DFT results

formula  space group  theory  result
Ag5 Ca1  F-43m, cubic  DFT-r2SCAN  interband contribution to ε2 at 3 eV 3.1; interband contribution to ε2 at 5 eV 3.6
Ir1 Mg6 Zn1  I4/mmm, tetragonal  DFT-r2SCAN  interband contribution to ε2 at 0.5 eV 51; interband contribution to ε2 at 0.75 eV 56; interband contribution to ε2 at 1 eV 45; interband contribution to ε2 at 1.25 eV 40; interband contribution to ε2 at 1.5 eV 27; interband contribution to ε2 at 2 eV 22
Au1 Ca4 In1  P21/m, monoclinic  DFT-r2SCAN  interband contribution to ε2 at 0.5 eV 80; interband contribution to ε2 at 0.75 eV 45; interband contribution to ε2 at 1 eV 28; interband contribution to ε2 at 1.25 eV 22; interband contribution to ε2 at 1.5 eV 18; interband contribution to ε2 at 2 eV 11
Ca2Pt2Bi  C2/c  DFT-r2SCAN  interband contribution to ε2 at 3 eV 11; interband contribution to ε2 at 5 eV 7.1
Ir2 Mg1 Nb1  P4/mmm, tetragonal  DFT-r2SCAN  interband contribution to ε2 at 0.5 eV 26; interband contribution to ε2 at 0.75 eV 15; interband contribution to ε2 at 1 eV 14; interband contribution to ε2 at 1.25 eV 17; interband contribution to ε2 at 1.5 eV 24; interband contribution to ε2 at 2 eV 21
Li2PdH5  Cmcm  DFT-r2SCAN  interband contribution to ε2 at 3 eV 0.44; interband contribution to ε2 at 5 eV 6.0
TiIrGa2  Cmcm  DFT-r2SCAN  interband contribution to ε2 at 0.5 eV 40; interband contribution to ε2 at 0.75 eV 31; interband contribution to ε2 at 1 eV 38; interband contribution to ε2 at 1.25 eV 40; interband contribution to ε2 at 1.5 eV 27; interband contribution to ε2 at 2 eV 20
Au3 Cu3 Ga1  P63/m, hexagonal  DFT-r2SCAN  interband contribution to ε2 at 3 eV 8.1; interband contribution to ε2 at 5 eV 5.1
In3 La2 Mg1  Fmmm, orthorhombic  DFT-r2SCAN  interband contribution to ε2 at 0.5 eV 42; interband contribution to ε2 at 0.75 eV 27; interband contribution to ε2 at 1 eV 26; interband contribution to ε2 at 1.25 eV 20; interband contribution to ε2 at 1.5 eV 30; interband contribution to ε2 at 2 eV 20
LaPd4Cu  Cmmm  DFT-r2SCAN  interband contribution to ε2 at 3 eV 12; interband contribution to ε2 at 5 eV 7.6
La4Ir2Ag  R-3m  r²SCAN+rVV10  interband contribution to ε2 at 0.5 eV 62; interband contribution to ε2 at 0.75 eV 41; interband contribution to ε2 at 1 eV 35; interband contribution to ε2 at 1.25 eV 30; interband contribution to ε2 at 1.5 eV 24; interband contribution to ε2 at 2 eV 12
CaNiAl4  Pmma  DFT-r2SCAN  interband contribution to ε2 at 3 eV 18; interband contribution to ε2 at 5 eV 6.5
Ti3Zn  Pmmn  DFT-r2SCAN  interband contribution to ε2 at 3 eV 15; interband contribution to ε2 at 5 eV 5.7
Ag6 Mg8 Sn1  R-3, rhombohedral  DFT-r2SCAN  interband contribution to ε2 at 3 eV 9.1; interband contribution to ε2 at 5 eV 2.4
Ni5SnS  P4/mmm  DFT-r2SCAN  interband contribution to ε2 at 3 eV 8.1; interband contribution to ε2 at 5 eV 7.8
Al1 Cu1 La1 Ni1  R3m, rhombohedral  DFT-r2SCAN  interband contribution to ε2 at 0.5 eV 53; interband contribution to ε2 at 0.75 eV 38; interband contribution to ε2 at 1 eV 29; interband contribution to ε2 at 1.25 eV 25; interband contribution to ε2 at 1.5 eV 25; interband contribution to ε2 at 2 eV 14
Ir4 La2 Sb3 Sn1  P-4m2, tetragonal  DFT-r2SCAN  interband contribution to ε2 at 3 eV 11; interband contribution to ε2 at 5 eV 8.0
Ag1 Mg1 Sc2  P4/mmm, tetragonal  DFT-r2SCAN  interband contribution to ε2 at 0.5 eV 48; interband contribution to ε2 at 0.75 eV 27; interband contribution to ε2 at 1 eV 24; interband contribution to ε2 at 1.25 eV 17; interband contribution to ε2 at 1.5 eV 17; interband contribution to ε2 at 2 eV 13
Cu1 Ga1 Mg1 Y1  F-43m, cubic  DFT-r2SCAN  interband contribution to ε2 at 3 eV 17; interband contribution to ε2 at 5 eV 6.9
Pd9 Sb2 Sr1  I41/amd, tetragonal  DFT-r2SCAN  interband contribution to ε2 at 0.5 eV 86; interband contribution to ε2 at 0.75 eV 49; interband contribution to ε2 at 1 eV 31; interband contribution to ε2 at 1.25 eV 31; interband contribution to ε2 at 1.5 eV 26; interband contribution to ε2 at 2 eV 18
In2 La1 Mg2 Zn2  R-3m, rhombohedral  DFT-r2SCAN  interband contribution to ε2 at 0.5 eV 22; interband contribution to ε2 at 0.75 eV 21; interband contribution to ε2 at 1 eV 28; interband contribution to ε2 at 1.25 eV 27; interband contribution to ε2 at 1.5 eV 24; interband contribution to ε2 at 2 eV 28
Au1 C1 Ti1 Zr2  P4/mmm, tetragonal  DFT-r2SCAN  interband contribution to ε2 at 0.5 eV 19; interband contribution to ε2 at 0.75 eV 16; interband contribution to ε2 at 1 eV 19; interband contribution to ε2 at 1.25 eV 20; interband contribution to ε2 at 1.5 eV 22; interband contribution to ε2 at 2 eV 18
YPt2B  P6222  DFT-r2SCAN  interband contribution to ε2 at 3 eV 13; interband contribution to ε2 at 5 eV 10
BaLa2Mn2O7  I4/mmm  r²SCAN+U  interband contribution to ε2 at 3 eV 0.87; interband contribution to ε2 at 5 eV 1.5
Mg1 Rh4 Sn1 Zn2  P4/mmm, tetragonal  DFT-r2SCAN  interband contribution to ε2 at 0.5 eV 19; interband contribution to ε2 at 0.75 eV 17; interband contribution to ε2 at 1 eV 17; interband contribution to ε2 at 1.25 eV 17; interband contribution to ε2 at 1.5 eV 18; interband contribution to ε2 at 2 eV 17
Ag1 Ca2  Pnma, orthorhombic  DFT-r2SCAN  interband contribution to ε2 at 0.5 eV 93; interband contribution to ε2 at 0.75 eV 39; interband contribution to ε2 at 1 eV 23; interband contribution to ε2 at 1.25 eV 14; interband contribution to ε2 at 1.5 eV 8.8; interband contribution to ε2 at 2 eV 4.8
La3Zn4Si2  C2/m  DFT-r2SCAN  interband contribution to ε2 at 3 eV 11; interband contribution to ε2 at 5 eV 9.5
Rh2 Ti1 Y1  P4/mmm, tetragonal  DFT-r2SCAN  interband contribution to ε2 at 0.5 eV 42; interband contribution to ε2 at 0.75 eV 39; interband contribution to ε2 at 1 eV 39; interband contribution to ε2 at 1.25 eV 25; interband contribution to ε2 at 1.5 eV 21; interband contribution to ε2 at 2 eV 17
B1 Co4 Nd1  P6/mmm, hexagonal  DFT-r2SCAN  interband contribution to ε2 at 3 eV 16; interband contribution to ε2 at 5 eV 7.3
Zr4Ir2In5  P2/m  DFT-r2SCAN  interband contribution to ε2 at 0.5 eV 56; interband contribution to ε2 at 0.75 eV 44; interband contribution to ε2 at 1 eV 40; interband contribution to ε2 at 1.25 eV 34; interband contribution to ε2 at 1.5 eV 29; interband contribution to ε2 at 2 eV 22
As1 N3 Zr4  P63/mmc, hexagonal  DFT-r2SCAN  interband contribution to ε2 at 0.5 eV 80; interband contribution to ε2 at 0.75 eV 73; interband contribution to ε2 at 1 eV 59; interband contribution to ε2 at 1.25 eV 48; interband contribution to ε2 at 1.5 eV 32; interband contribution to ε2 at 2 eV 19
HfZrV2As2  I4mm  DFT-r2SCAN  interband contribution to ε2 at 3 eV 13; interband contribution to ε2 at 5 eV 10